DFT results

At the PBEsol+DMFT level, the Ni-Pt-Cu compound NiPtCu<sub>2</sub> [C2/m] shows a maximum long-time d-shell magnetic moment in the paramagnetic phase of 0.390 μ_B, a largest instantaneous d-shell moment m<sub>inst</sub> of 1.046 μ_B and an effective mass enhancement of 2.065.
According to PBEsol+DMFT, CoPtSe<sub>4</sub> (cobalt platinum selenide) [P2/m] (ε_[010] = -1.5%, uniaxial) has a maximum long-time d-shell magnetic moment in the paramagnetic phase of 0.057 μ_B, a largest instantaneous d-shell moment m<sub>inst</sub> of 1.338 μ_B and an effective mass enhancement of 1.113.
According to PBEsol+DMFT, Ta2PtPd [Cmmm] has a maximum long-time d-shell magnetic moment in the paramagnetic phase of 0.017 μ_B, a largest instantaneous d-shell moment m<sub>inst</sub> of 0.827 μ_B and an effective mass enhancement of 1.008.
According to PBEsol+DMFT, the Ni-Au-In compound Ni<sub>2</sub>AuIn [P4/mmm] has a maximum long-time d-shell magnetic moment in the paramagnetic phase of 0.089 μ_B, a largest instantaneous d-shell moment m<sub>inst</sub> of 0.976 μ_B and an effective mass enhancement of 1.474.
At the PBEsol+DMFT level, YTi<sub>3</sub>B<sub>8</sub> (yttrium titanium boride) [P6/mmm] shows a maximum long-time d-shell magnetic moment in the paramagnetic phase of 0.040 μ_B, a largest instantaneous d-shell moment m<sub>inst</sub> of 1.541 μ_B and an effective mass enhancement of 1.084.
According to PBEsol+DMFT, C1 N1 Ti2 [P6<sub>3</sub>/mmc] has a maximum long-time d-shell magnetic moment in the paramagnetic phase of 0.072 μ_B, a largest instantaneous d-shell moment m<sub>inst</sub> of 1.469 μ_B and an effective mass enhancement of 1.119.
At the PBEsol+DMFT level, VGaFe2 [P4/mmm] (on the lattice of VGaRu2) shows a maximum long-time d-shell magnetic moment in the paramagnetic phase of 0.580 μ_B, a largest instantaneous d-shell moment m<sub>inst</sub> of 1.924 μ_B and an effective mass enhancement of 1.830.
At the PBEsol+DMFT level, rhombohedral H6MnNa3 [R-3] shows a maximum long-time d-shell magnetic moment in the paramagnetic phase of 2.225 μ_B and a largest instantaneous d-shell moment m<sub>inst</sub> of 2.505 μ_B.
At the PBEsol+DMFT level, Co1 O2 Se2 Sr2 Zn1 [P3m1] (remark: not the ground state) shows a maximum long-time d-shell magnetic moment in the paramagnetic phase of 2.825 μ_B and a largest instantaneous d-shell moment m<sub>inst</sub> of 2.860 μ_B.
According to PBEsol+DMFT, LaPdSn [P-62m] (+3% uniaxial strain along [11-20]) has a maximum long-time d-shell magnetic moment in the paramagnetic phase of 0.000 μ_B, a largest instantaneous d-shell moment m<sub>inst</sub> of 0.739 μ_B and an effective mass enhancement of 1.006.
At the PBEsol+DMFT level, the Y-Rh-Ag compound Y<sub>3</sub>Rh<sub>2</sub>Ag [P4/mmm] shows a maximum long-time d-shell magnetic moment in the paramagnetic phase of 0.072 μ_B, a largest instantaneous d-shell moment m<sub>inst</sub> of 1.197 μ_B and an effective mass enhancement of 1.059.
At the PBEsol+DMFT level, HfVB4 [Pmmm] (1 + 1 superlattice) shows a maximum long-time d-shell magnetic moment in the paramagnetic phase of 0.421 μ_B, a largest instantaneous d-shell moment m<sub>inst</sub> of 1.821 μ_B and an effective mass enhancement of 1.378.
According to PBEsol+DMFT, SrRhIrGe2 [I-4m2] has a maximum long-time d-shell magnetic moment in the paramagnetic phase of 0.000 μ_B, a largest instantaneous d-shell moment m<sub>inst</sub> of 1.150 μ_B and an effective mass enhancement of 1.022.
At the PBEsol+DMFT level, the Mg-Ni-Pt-Zn compound MgNiPtZn [F-43m] shows a maximum long-time d-shell magnetic moment in the paramagnetic phase of 0.100 μ_B, a largest instantaneous d-shell moment m<sub>inst</sub> of 0.887 μ_B and an effective mass enhancement of 1.257.
According to PBEsol+DMFT, Ba2MnZn2As2O2 [I4/mmm] (-0.5% biaxial strain in the (001) plane) has a maximum long-time d-shell magnetic moment in the paramagnetic phase of 4.691 μ_B and a largest instantaneous d-shell moment m<sub>inst</sub> of 4.721 μ_B.
According to PBEsol+DMFT, Hf<sub>2</sub>ZrTiSi<sub>2</sub> (hafnium zirconium titanium silicide) [Fmm2] has a maximum long-time d-shell magnetic moment in the paramagnetic phase of 0.122 μ_B, a largest instantaneous d-shell moment m<sub>inst</sub> of 1.616 μ_B and an effective mass enhancement of 1.058.
According to PBEsol+DMFT, Ge3 Nb4 Si1 Zr4 [I4mm] has a maximum long-time d-shell magnetic moment in the paramagnetic phase of 0.098 μ_B, a largest instantaneous d-shell moment m<sub>inst</sub> of 1.712 μ_B and an effective mass enhancement of 1.047.
According to PBEsol+DMFT, Sr2RuRhFe2Si4 [C222] has a maximum long-time d-shell magnetic moment in the paramagnetic phase of 0.435 μ_B, a largest instantaneous d-shell moment m<sub>inst</sub> of 1.763 μ_B and an effective mass enhancement of 1.375.
According to PBEsol+DMFT, Ni2PtPd [P4/mmm] has a maximum long-time d-shell magnetic moment in the paramagnetic phase of 0.437 μ_B, a largest instantaneous d-shell moment m<sub>inst</sub> of 1.065 μ_B and an effective mass enhancement of 1.973.
According to PBEsol+DMFT, D022 NbAl<sub>3</sub> has a maximum long-time d-shell magnetic moment in the paramagnetic phase of 0.048 μ_B, a largest instantaneous d-shell moment m<sub>inst</sub> of 1.700 μ_B and an effective mass enhancement of 1.084.
According to PBEsol+DMFT, Ga1 Ni6 Si1 [P4/mmm] has a maximum long-time d-shell magnetic moment in the paramagnetic phase of 0.139 μ_B, a largest instantaneous d-shell moment m<sub>inst</sub> of 1.012 μ_B and an effective mass enhancement of 1.566.
At the PBEsol+DMFT level, ScCoH6 [R-3m] shows a maximum long-time d-shell magnetic moment in the paramagnetic phase of 0.030 μ_B and a largest instantaneous d-shell moment m<sub>inst</sub> of 1.237 μ_B.
According to PBEsol+DMFT, Fe2 Se1 Ta2 Te5 [Pm] has a maximum long-time d-shell magnetic moment in the paramagnetic phase of 2.248 μ_B and a largest instantaneous d-shell moment m<sub>inst</sub> of 2.557 μ_B.
According to PBEsol+DMFT, PdPtSb<sub>2</sub> (palladium platinum antimonide) [P-3m1] has a maximum long-time d-shell magnetic moment in the paramagnetic phase of 0.018 μ_B, a largest instantaneous d-shell moment m<sub>inst</sub> of 0.713 μ_B and an effective mass enhancement of 1.010.
At the PBEsol+DMFT level, the Fe-Co-Pb compound FeCo<sub>2</sub>Pb [Fm-3m] (cell parameters taken from FeCo<sub>2</sub>Ge) shows a maximum long-time d-shell magnetic moment in the paramagnetic phase of 2.450 μ_B and a largest instantaneous d-shell moment m<sub>inst</sub> of 2.655 μ_B.
At the PBEsol+DMFT level, the Zr-V-Ru compound Zr<sub>3</sub>VRu<sub>4</sub> [Im-3m] shows a maximum long-time d-shell magnetic moment in the paramagnetic phase of 1.056 μ_B, a largest instantaneous d-shell moment m<sub>inst</sub> of 2.112 μ_B and an effective mass enhancement of 1.561.
At the PBEsol+DMFT level, Pb2 S3 Se3 Ti1 [P3m1] shows a maximum long-time d-shell magnetic moment in the paramagnetic phase of 0.039 μ_B, a largest instantaneous d-shell moment m<sub>inst</sub> of 1.424 μ_B and an effective mass enhancement of 1.008.
According to PBEsol+DMFT, the V-Al compound V<sub>5</sub>Al [P4/mmm] has a maximum long-time d-shell magnetic moment in the paramagnetic phase of 0.280 μ_B, a largest instantaneous d-shell moment m<sub>inst</sub> of 1.946 μ_B and an effective mass enhancement of 1.295.
At the PBEsol+DMFT level, Ni3AuIn4 [Im-3m] shows a maximum long-time d-shell magnetic moment in the paramagnetic phase of 0.043 μ_B, a largest instantaneous d-shell moment m<sub>inst</sub> of 0.931 μ_B and an effective mass enhancement of 1.217.
At the PBEsol+DMFT level, the V-Ru-Ir-Ga compound VRuIrGa [F-43m] (under 3 GPa) shows a maximum long-time d-shell magnetic moment in the paramagnetic phase of 0.826 μ_B, a largest instantaneous d-shell moment m<sub>inst</sub> of 1.939 μ_B and an effective mass enhancement of 1.720.
According to PBEsol+DMFT, Nb<sub>2</sub>InC MAX phase has a maximum long-time d-shell magnetic moment in the paramagnetic phase of 0.076 μ_B, a largest instantaneous d-shell moment m<sub>inst</sub> of 1.702 μ_B and an effective mass enhancement of 1.085.
According to PBEsol+DMFT, NbTiGe (niobium titanium germanide) [I4/mmm] has a maximum long-time d-shell magnetic moment in the paramagnetic phase of 0.224 μ_B, a largest instantaneous d-shell moment m<sub>inst</sub> of 1.740 μ_B and an effective mass enhancement of 1.244.